At the r2SCAN+rVV10 level, the RbBr (100)/Ba2ZnAs2 (010) interface shows a work of separation of 0.520 J/m², a shortest distance across of 3.33 Å and an interface dipole of -0.503 eV. At the HSE06 + SOC level, In0.3125Ga0.6875As0.8125Sb0.1875/AlAs0.25Sb0.75 on InP(001) shows an electron barrier from the first layer into the second of 0.765 eV, a hole barrier from the first layer into the second of -0.0147 eV, a theoretical first layer's gap of 0.513 eV and a theoretical second layer's gap of 1.26 eV. At the r2SCAN with HSE06 band edges level, the Ni3Si/SiGe (110) interface shows an electron barrier of 0.666 eV and a hole barrier of 0.369 eV. According to r2SCAN meta-GGA, i-MAX Lu2Mo4Ga3C3 has an energy of formation of -0.45 eV per atom. At the r2SCAN+rVV10 level, the NaCl (100)/PdSe2 (001) interface shows a work of separation of 0.224 J/m², a shortest distance across of 3.17 Å and an interface dipole of -0.113 eV. At the r2SCAN+rVV10 level, F-43m LiZnN(110) on Ia-3 In2O3(110) shows a work of separation of 2.58 J/m², a shortest distance across of 1.90 Å and an interface dipole of -0.491 eV. According to r2SCAN+rVV10, the ScSe (100)/SrNbO3 (010) interface has a work of separation of 1.81 J/m², a shortest distance across of 2.17 Å and a contact potential of 0.914 eV. At the r2SCAN+rVV10 with HSE06 band edges level, Fm-3m Li2O(111) on Cmc21 BaMgF4(010) shows a valence offset (film less substrate) of 4.66 eV and a conduction offset (film less substrate) of 1.86 eV. According to HSE06 + SOC, GaAs0.5Sb0.5/AlAs on In0.525Ga0.475P(001) has an electron barrier from the first layer into the second of -0.116 eV, a hole barrier from the first layer into the second of 1.24 eV, a theoretical first layer's gap of 0.863 eV and a theoretical second layer's gap of 1.98 eV. At the r2SCAN+rVV10 level, Ni(001) on ZrSiO4(100) (zircon structure) shows a spacing of 1.64 Å. According to r2SCAN meta-GGA, monoclinic Ca2BiScO6 [#14] has a shear modulus of 80 GPa and a Young's modulus of 204 GPa. At the r2SCAN+rVV10 with HSE06 band edges level, a Pt3Ge (112) contact to MgO2H2 (0001), coincidence cell 2 (remark: this method failed a lab check: a barrier's change between two metals on one substrate) shows an electron barrier of 3.65 eV and a hole barrier of 2.90 eV. At the r2SCAN+rVV10 level, the Pd5B2 (100)/ZnO (11-20) interface (remark: this method failed a lab check: work of separation) shows a work of separation of 1.67 J/m². According to r2SCAN meta-GGA, cubic Ti4Ni2O [#227] (species: Al, start: crystal) has an energy given off on taking up solid Al of 0.83 eV per Al atom and a mass that the first step takes up as Al of 22.1 %. At the r2SCAN+rVV10 level, the YZn (100)/SrTiO3 (100) interface shows a shortest distance across of 2.34 Å and an interface dipole of -0.674 eV. According to HSE06 hybrid DFT, trigonal InAlTeO6 [#150] has a theoretical least direct gap of 4.15 eV.